Computed values

crystal & space group & case & theory & ⁶⁹Ga nuclear quadrupole coupling eQV_zz/h [MHz] & EFG asymmetry parameter η & Voronoi atomic spin population ρ [electrons] & s-projected spin magnetization within the atom's PAW sphere [electrons] & p-orbital spin population in the atom's PAW sphere [electrons] & d contribution to the site's PAW-sphere spin magnetisation [electrons] \\
\hline
wurtzite GaN & P63mc & Mn on Ga's site next to Sc on Ga's site, charge -1, spin 5/2, about Cs symmetry, nucleus: Ga with 4 N at 1.91 to 1.97 Å, 3.17 Å from the atom with the most spin & HSE06 & -12.9 & 0.37 & 0.007 & 0.002 & 0.003 & 0.002 \\